## MoN2Zn (#194), (10-10) biaxial strain, ε = +1.5%
TM results
strain energy: 6.145 meV/atom
⟨σ∥⟩ (tension positive): 7.227 GPa

## germanium carbide (#166), (10-10) biaxial strain, ε = +3%
PET-OMat-S (machine-learned potential) results
strain energy: 24.80 meV/atom
⟨σ∥⟩ (tension positive): 9.778 GPa

## Cd4STe4Zn (#160), -1.5% (11-20) biaxial strain, out-of-plane dimension fixed
PBEsol results
strain energy: 4.683 meV/atom
⟨σ∥⟩ (tension positive): -1.669 GPa

## AlN4Sc3 (#221), +4.5% (001) biaxial strain, out-of-plane dimension fixed
r²SCAN results
strain energy: 61.10 meV/atom
⟨σ∥⟩ (tension positive): 18.14 GPa

## chalcopyrite cadmium germanium phosphide, +1% (001) biaxial strain, out-of-plane dimension fixed
PBEsol results
strain energy: 2.230 meV/atom
⟨σ∥⟩ (tension positive): 1.579 GPa

## CGeSi10 (#156), (11-20) biaxial strain, ε = +1.5%
r2SCAN+rVV10 results
strain energy: 5.491 meV/atom
⟨σ∥⟩ (tension positive): 3.185 GPa

## GaInSe2 (#156), +3% shear deformation between [11-20] and [0001]
r2SCAN+rVV10 results
strain energy: 0.708 meV/atom
τ: 0.271 GPa

## stannite CZTS, -1.5% strain applied along the [100] axis
PET-OMat-S (machine-learned potential) results
strain energy: 0.653 meV/atom
σ_uniaxial (tensile > 0): -0.679 GPa

## baddeleyite-type titanium dioxide, +4.5% shear deformation between [100] and [010]
PET-OMat-S (machine-learned potential) results
strain energy: 6.224 meV/atom
τ: 4.452 GPa

## 6H-silicon carbide (#186), (0001) biaxial strain, ε = +2.4%
GFN1-xTB (tight binding) results
strain energy: 19.08 meV/atom
⟨σ∥⟩ (tension positive): 10.84 GPa

## lithium indium telluride (#164), -1.5% strain applied along the [11-20] axis
LDA results
strain energy: 1.141 meV/atom
σ_uniaxial (tensile > 0): -0.912 GPa

## H6IrLa (#166), (11-20) biaxial strain, ε = -2.4%
MACE-MPA-0 (machine-learned potential) results
strain energy: 4.981 meV/atom
⟨σ∥⟩ (tension positive): -3.575 GPa

## BeSe3Te2Zn4 (#44), -1.5% strain applied along the [010] axis
r²SCAN results
strain energy: 1.437 meV/atom
σ_uniaxial (tensile > 0): -1.300 GPa

## BeBrCl2Cs (#9), -1.2% strain applied along the [100] axis
PBEsol results
strain energy: 0.244 meV/atom
σ_uniaxial (tensile > 0): -0.213 GPa

## Al3Bi2GaSb2 (#42), -1% strain applied along the [010] axis
PBEsol+D3(BJ) results
strain energy: 0.717 meV/atom
σ_uniaxial (tensile > 0): -0.743 GPa

## zinc-blende cadmium sulfide, +2% strain applied along the [110] axis
r²SCAN results
strain energy: 1.405 meV/atom
σ_uniaxial (tensile > 0): 0.946 GPa

## cristobalite-type boron arsenate, (110) biaxial strain, ε = -2.4%
LDA results
strain energy: 4.873 meV/atom
⟨σ∥⟩ (tension positive): -3.070 GPa

## Ga4S2SeTe (#8), (100) biaxial strain, ε = +2%
vdW-DF-C09 results
strain energy: 6.164 meV/atom
⟨σ∥⟩ (tension positive): 1.909 GPa

## Cl4HgPbTl2 (#12), -3% (100) biaxial strain, out-of-plane dimension fixed
r²SCAN results
strain energy: 9.406 meV/atom
⟨σ∥⟩ (tension positive): -1.764 GPa

## AuCsMgTe2 (#67), (010) biaxial strain, ε = -3%
r²SCAN results
strain energy: 6.034 meV/atom
⟨σ∥⟩ (tension positive): -0.917 GPa

## H6LiNa2Rh (#164), (0001) biaxial strain, ε = -0.8%
PET-MAD-S 1.6 (machine-learned potential) results
strain energy: 0.281 meV/atom
⟨σ∥⟩ (tension positive): -0.528 GPa

## AlIn2N4Sc (#160), (0001) biaxial strain, ε = +2%
r²SCAN results
strain energy: 12.58 meV/atom
⟨σ∥⟩ (tension positive): 8.973 GPa

## AsLa4PSb2 (#10), +1% strain applied along the [001] axis
PET-OMat-S (machine-learned potential) results
strain energy: 0.671 meV/atom
σ_uniaxial (tensile > 0): 0.668 GPa

## Co3Si (#194), +1.2% strain applied along the [0001] axis
GFN1-xTB (tight binding) results
strain energy: 1.785 meV/atom
σ_uniaxial (tensile > 0): 3.561 GPa

## CsCuSe (#63), +2.4% [100] uniaxial strain, lateral dimensions fixed
optPBE-vdW results
strain energy: 1.227 meV/atom
σ_uniaxial (tensile > 0): 0.485 GPa

## α-gallium nitride, +6.75% shear deformation between [1-100] and [11-20]
r²SCAN results
strain energy: 18.60 meV/atom
τ: 7.758 GPa

## AlN3ScY (#156), +0.8% strain applied along the [1-100] axis
N12 results
strain energy: 0.539 meV/atom
σ_uniaxial (tensile > 0): 2.161 GPa

## AgHSe (Aem2), +1% biaxial strain in the (100) plane
rVV10 results
strain energy: 0.280 meV/atom
⟨σ∥⟩ (tension positive): 0.211 GPa

## tetragonal silicon disulfide (#122), (100) biaxial strain, ε = -1.6%
PBEsol results
strain energy: 2.647 meV/atom
⟨σ∥⟩ (tension positive): -1.255 GPa

## B2Nb4SnTe (#187), +1.2% strain applied along the [11-20] axis
MACE-MPA-0 (machine-learned potential) results
strain energy: 1.288 meV/atom
σ_uniaxial (tensile > 0): 2.074 GPa

## S4Se2Sn2Zr (#8), (010) biaxial strain, ε = +1.5%
LDA results
strain energy: 2.377 meV/atom
⟨σ∥⟩ (tension positive): 1.068 GPa

## Zr3N4 (R-3m), +1.6% biaxial strain in the (0001) plane, other dimensions held
PBEsol results
strain energy: 10.69 meV/atom
⟨σ∥⟩ (tension positive): 8.717 GPa